Within HSE06, KDyO2 (R-3m) (remark: 4f levels left out) is found to have a calculated band gap of 5.53 eV.
Within HSE06, monoclinic K2ReS4 (P21/m, No. 11) is found to have a calculated band gap of 0.56 eV.
triclinic C14H20MnN2O14 (P-1, No. 2) was studied in HSE06, where its calculated band gap equals 2.49 eV.
BaLaAuSe3 (Cmcm) was studied in HSE06, where its calculated band gap equals 2.11 eV.
monoclinic Pb(SH)2 (Pm, No. 6) was studied in HSE06, where its calculated band gap equals 1.98 eV.
hexagonal Pb5(AsO4)3Cl (P63/m, No. 176) was studied in HSE06, where its calculated band gap equals 4.31 eV.
tetragonal Ni6IrPd (P4/mmm, No. 123) was studied in r²SCAN, where its calculated band gap equals 0.00 eV.
monoclinic Y3Sc2S7 (Cm, No. 8) was studied in r²SCAN, where its calculated band gap equals 0.00 eV.